Simulation summary

## amorphous SiO2 with a methylated surface, used as a model of SiOCH, having 2.8 Si-CH3 and 1.4 OH per square nanometer, reaction OH* + OctPO3H2 → C8H18O3P* + H2O (OctPO3H2 = octylphosphonic acid), 10 Pa gas pressure, 2.90 nm² cell
transition-state theory on ωB97M-V//r²SCAN+rVV10 results
remark: r2SCAN+rVV10 missed its lab check on sticking probabilities; one patch of a glass that a learned potential made; the slab may have a lower form
log10(net TOF / s⁻¹) at 150 °C, without competing reactions: 2.4
log10(net TOF / s⁻¹) at 250 °C, without competing reactions: 1.4
log10(net TOF / s⁻¹) at 350 °C, without competing reactions: 0.4
log10(net TOF / s⁻¹) at 450 °C, without competing reactions: -0.4